According to HSE06 hybrid DFT, AuTi₂V in P4₂/mmc, #131 has a density of states within about 0.4 eV of the Fermi level of 0.681 states/eV per atom.
At the DFT (PBEsol) level, As₂BaCu₄ in R-3m, #166 shows a density of states within about 0.4 eV of the Fermi level of 0.291 states/eV per atom.
At the HISS level, a neutral Pu-on-Pt antisite in PuPt2 in Fd-3m (24-atom cell) shows a density of states within about 0.4 eV of the Fermi level of 0.385 states/eV per atom, a spin polarisation near the Fermi level of 18.05 %, a net spin moment of the cell of 47.59 μB and a largest spin moment on one atom of 4.971 μB.
According to r2SCAN meta-GGA, Be4B in P4/nmm has a density of states within about 0.4 eV of the Fermi level of 0.084 states/eV per atom.
At the HSE06 hybrid DFT level, CN₃Nb₂Ti₂ in P4mm, #99 shows a density of states within about 0.4 eV of the Fermi level of 0.343 states/eV per atom.
According to WC, O substituting for C (next to 6 Hf) in Hf4Zr3C2N5 in I4mm (25% O) has a density of states within about 0.4 eV of the Fermi level of 0.295 states/eV per atom.
At the DFT (PBEsol) level, CoGa₁₀NiSc₂ in P4/mmm, #123 shows a density of states within about 0.4 eV of the Fermi level of 0.333 states/eV per atom.
According to r2SCAN meta-GGA, a vanadium atom occupying a Mo lattice site (next to 8 W) in Mo₄TaW₃ in Pmmm, #47 (1 of 16 replaced) has a density of states within about 0.4 eV of the Fermi level of 0.444 states/eV per atom.
At the DFT (PBEsol) level, a Pt atom occupying a Co lattice site (Pt_Co) (site 2 of 3) in AlCo₃Cu₄ in P3m1, #156 (with 16.7% platinum) shows a density of states within about 0.4 eV of the Fermi level of 0.723 states/eV per atom, a spin polarisation near the Fermi level of -51.56 %, a net spin moment of the cell of 8.332 μB and a largest spin moment on one atom of 1.700 μB.
At the DFT (PBEsol) level, a neutral Sc self-interstitial (Scᵢ) in As₄Sc₅Se in I4/m, #87 (simulation box of 30 atoms) shows a density of states within about 0.4 eV of the Fermi level of 0.427 states/eV per atom.
At the r2SCAN+SOC level, a Ta atom occupying a Nb lattice site (Ta_Nb) in D022 NbPd₃ (1 of 9 replaced) shows a density of states within about 0.4 eV of the Fermi level of 0.464 states/eV per atom.
At the HISS level, an Ag atom occupying a Pd lattice site (Ag_Pd) (site 1 of 3) in ordered LaPd₂As₁.₅P₀.₅ in P-4m2, #115 (1 of 16 replaced) shows a density of states within about 0.4 eV of the Fermi level of 0.255 states/eV per atom.
According to HSE12s, Zr3CoSi3 in C2/m has a density of states within about 0.4 eV of the Fermi level of 0.376 states/eV per atom.
At the SOGGA level, a Fe atom occupying a Cr lattice site (Fe_Cr) in AgCrTi₂ in P4/mmm, #123 (with 12.5% iron) shows a density of states within about 0.4 eV of the Fermi level of 0.945 states/eV per atom.
According to DFT-LDA, ordered Hf₁.₅Ti₀.₅BiP in P3m1, #156 has a density of states within about 0.4 eV of the Fermi level of 0.354 states/eV per atom.
At the rMS-RPBEl level, B substituting for C (site 2 of 4) in Ta5Nb2C7 in R-3m (4.76% B) shows a density of states within about 0.4 eV of the Fermi level of 0.319 states/eV per atom.
According to SOGGA, a Re atom occupying a Nb lattice site (Re_Nb) in Nb₃S₄ in P6₃/m, #176 (1 of 12 replaced) has a density of states within about 0.4 eV of the Fermi level of 0.320 states/eV per atom.
According to r2SCAN-L, GaLa₄Zn₃ in R-3m, #166 has a density of states within about 0.4 eV of the Fermi level of 0.959 states/eV per atom.
According to rev-vdW-DF2, a Ti atom occupying a Sc lattice site (Ti_Sc) in As₄Ca₂Pd₃Sc in P-4m2, #115 (1 of 4 replaced) has a density of states within about 0.4 eV of the Fermi level of 0.369 states/eV per atom.
According to HISS, Ta substituting for Ti in TiNi3Ge2 in P63/mmc (1 in 6) has a density of states within about 0.4 eV of the Fermi level of 0.435 states/eV per atom.
At the DFT-LDA level, antifluorite potassium hexabromoosmate shows a density of states within about 0.4 eV of the Fermi level of 0.510 states/eV per atom, a spin polarisation near the Fermi level of -52.29 % and a largest spin moment on one atom of 1.123 μB.
According to DFT-LDA, a Sn atom occupying a Mg lattice site (Sn_Mg) (4-fold site) in AlBa₂In₄Mg₃ in C222, #21 (1 of 9 replaced) has a density of states within about 0.4 eV of the Fermi level of 0.437 states/eV per atom.
According to AM05, a Ge atom occupying a Bi lattice site (Ge_Bi) in Au₅BiCu in P4/mmm, #123 (1 of 4 replaced) has a density of states within about 0.4 eV of the Fermi level of 0.344 states/eV per atom.
According to HSE06 hybrid DFT, a neutral Zr vacancy in ZrTiN in C2/m (36-atom cell) has a density of states within about 0.4 eV of the Fermi level of 0.477 states/eV per atom.
At the r2SCAN meta-GGA level, an Ag atom occupying a Ni lattice site (Ag_Ni) in Ir₄Ni in R-3m, #166 (1 of 7 replaced) shows a density of states within about 0.4 eV of the Fermi level of 1.052 states/eV per atom.
According to r2SCAN+D3(BJ)-ATM+SOC, AsTe₃Y₄ in Cmmm, #65 has a density of states within about 0.4 eV of the Fermi level of 0.434 states/eV per atom.
According to optB88-vdW, a Hf atom occupying a Sc lattice site (Hf_Sc) (site 1 of 3) in S₅Sc₅Si in C2/m, #12 (1 of 20 replaced) has a density of states within about 0.4 eV of the Fermi level of 0.250 states/eV per atom.
At the r2SCAN meta-GGA level, a neutral Ga vacancy defect (Vac_Ga) in CaGaSn in P6₃/mmc, #194 (simulation box of 36 atoms) shows a density of states within about 0.4 eV of the Fermi level of 0.196 states/eV per atom.
At the DFT-LDA level, a Co atom occupying a Pd lattice site (Co_Pd) in Fe₃MnNiPd in Pm, #6 (1 of 6 replaced) shows a density of states within about 0.4 eV of the Fermi level of 1.269 states/eV per atom and a spin polarisation near the Fermi level of -27.88 %.
At the DFT-LDA level, chromium dioxide in Pnma, #62 shows a density of states within about 0.4 eV of the Fermi level of 0.416 states/eV per atom, a spin polarisation near the Fermi level of 99.46 % and a largest spin moment on one atom of 2.001 μB.
At the r2SCAN meta-GGA level, Ca2AuAg in Fm-3m shows a density of states within about 0.4 eV of the Fermi level of 0.601 states/eV per atom.
According to DFT (PBEsol), a Pd atom occupying an Au lattice site (Pd_Au) (site 3 of 3) in Au₃Ni in I4/mmm, #139 (with 3.33% palladium) (remark: doubtful) has a density of states within about 0.4 eV of the Fermi level of 0.820 states/eV per atom.